crystal & space group & theory & enthalpy of mixing ΔH_mix from the Imm2 end members InAl2P2As and InGa2P2As [meV/atom] \\
\hline
GaAlInP2As & C2 & r2SCANh & 1.787 \\